{"formula": "SnSe2/ZrNI vdW heterojunction", "xc": "r2SCAN+rVV10", "binding energy Eb [meV/Å^2]": 13.5, "interlayer distance [angstrom]": 3.69, "interface dipole barrier [eV]": 0.0535}
{"formula": "ScOBr/MoO3 vdW heterojunction", "xc": "r2SCAN+rVV10", "binding energy Eb [meV/Å^2]": 7.25, "interlayer distance [angstrom]": 3.02, "interface dipole barrier [eV]": -0.00177}
{"formula": "MoSSe/Mo0.25W0.75Se2 vdW heterojunction", "xc": "r2SCAN+rVV10", "binding energy Eb [meV/Å^2]": 17.5, "interlayer distance [angstrom]": 3.53, "interface dipole barrier [eV]": -0.00676}
{"formula": "HgI2 on ZrNCl", "xc": "r2SCAN+rVV10", "binding energy Eb [meV/Å^2]": 9.11, "interlayer distance [angstrom]": 3.51, "interface dipole barrier [eV]": 0.0413}
{"formula": "MoSeS/WSSe vdW heterojunction", "xc": "r2SCAN+rVV10", "binding energy Eb [meV/Å^2]": 17.8, "interlayer distance [angstrom]": 3.48, "interface dipole barrier [eV]": 0.0864}
{"formula": "HfNCl/In2Se3-tet vdW heterojunction", "xc": "r2SCAN+rVV10", "binding energy Eb [meV/Å^2]": 11.9, "interlayer distance [angstrom]": 3.44, "interface dipole barrier [eV]": -0.0710}
{"formula": "HfSe2 on MoTeSe", "xc": "r2SCAN+rVV10", "binding energy Eb [meV/Å^2]": 15.5, "interlayer distance [angstrom]": 3.50, "interface dipole barrier [eV]": 0.0218}
{"formula": "MoTe2 on Bi2Te2Se", "xc": "r2SCAN+rVV10", "remark": "unreliable, as it has next to no gap", "binding energy Eb [meV/Å^2]": 15.4, "interlayer distance [angstrom]": 3.75, "interface dipole barrier [eV]": -0.0683}
{"formula": "PbI2/phosphorene vdW heterojunction", "xc": "r2SCAN+rVV10", "binding energy Eb [meV/Å^2]": 12.3, "interlayer distance [angstrom]": 3.63, "interface dipole barrier [eV]": -0.0854}
{"formula": "Mo0.75W0.25Te2 on ZrSeS", "xc": "r2SCAN+rVV10", "remark": "unreliable, as it has next to no gap", "binding energy Eb [meV/Å^2]": 15.5, "interlayer distance [angstrom]": 3.58, "interface dipole barrier [eV]": -0.185}
{"formula": "BiOCl/MoS2 vdW heterojunction", "xc": "r2SCAN+rVV10", "binding energy Eb [meV/Å^2]": 14.0, "interlayer distance [angstrom]": 3.33}
{"formula": "CdPSe3/MoTe2 vdW heterojunction", "xc": "r2SCAN+rVV10", "binding energy Eb [meV/Å^2]": 14.8, "interlayer distance [angstrom]": 3.73, "interface dipole barrier [eV]": -0.0182}
{"formula": "GaTe/MoTe2 vdW heterojunction", "xc": "r2SCAN+rVV10", "binding energy Eb [meV/Å^2]": 14.0, "interlayer distance [angstrom]": 3.89, "interface dipole barrier [eV]": -0.0122}
{"formula": "phosphorene on Cu2WS4", "xc": "r2SCAN+rVV10", "binding energy Eb [meV/Å^2]": 14.4, "interlayer distance [angstrom]": 3.34, "interface dipole barrier [eV]": 0.0125}
{"formula": "YOBr on GeSe", "xc": "r2SCAN+rVV10", "binding energy Eb [meV/Å^2]": 13.7, "interlayer distance [angstrom]": 3.46, "interface dipole barrier [eV]": -0.138}
{"formula": "PtSe2/ZrSeS vdW heterojunction", "xc": "r2SCAN+rVV10", "binding energy Eb [meV/Å^2]": 14.3, "interlayer distance [angstrom]": 3.34, "interface dipole barrier [eV]": -0.0694}
{"formula": "HfNBr/HfNI vdW heterojunction", "xc": "r2SCAN+rVV10", "binding energy Eb [meV/Å^2]": 14.9, "interlayer distance [angstrom]": 3.66, "interface dipole barrier [eV]": -0.0217}
{"formula": "HfSe3/MoO3 vdW heterojunction", "xc": "r2SCAN+rVV10", "remark": "unreliable, as it has next to no gap", "binding energy Eb [meV/Å^2]": 12.5, "interlayer distance [angstrom]": 3.01}
{"formula": "CaI2/PbBi2Te4 vdW heterojunction", "xc": "r2SCAN+rVV10", "binding energy Eb [meV/Å^2]": 9.47, "interlayer distance [angstrom]": 3.81, "interface dipole barrier [eV]": -0.0920}
{"formula": "PtSSe on PtSe2", "xc": "r2SCAN+rVV10", "binding energy Eb [meV/Å^2]": 14.9, "interlayer distance [angstrom]": 3.44, "interface dipole barrier [eV]": -0.0168}
{"formula": "HfSSe on PtSTe", "xc": "r2SCAN+rVV10", "binding energy Eb [meV/Å^2]": 14.6, "interlayer distance [angstrom]": 3.65, "interface dipole barrier [eV]": 0.193}
{"formula": "AlOCl/BiTeCl vdW heterojunction", "xc": "r2SCAN+rVV10", "binding energy Eb [meV/Å^2]": 9.21, "interlayer distance [angstrom]": 3.29, "interface dipole barrier [eV]": -0.0245}
{"formula": "PtTe2/MoTeSe vdW heterojunction", "xc": "r2SCAN+rVV10", "binding energy Eb [meV/Å^2]": 16.2, "interlayer distance [angstrom]": 3.58, "interface dipole barrier [eV]": -0.0997}
{"formula": "Mo0.75W0.25Te2/GaS vdW heterojunction", "xc": "r2SCAN+rVV10", "binding energy Eb [meV/Å^2]": 14.5, "interlayer distance [angstrom]": 3.73, "interface dipole barrier [eV]": 0.0407}
{"formula": "ZnPS3/PtSeS vdW heterojunction", "xc": "r2SCAN+rVV10", "binding energy Eb [meV/Å^2]": 14.3, "interlayer distance [angstrom]": 3.40, "interface dipole barrier [eV]": -0.119}
{"formula": "InSe on MoSe2", "xc": "r2SCAN+rVV10", "binding energy Eb [meV/Å^2]": 14.1, "interlayer distance [angstrom]": 3.53, "interface dipole barrier [eV]": 0.0171}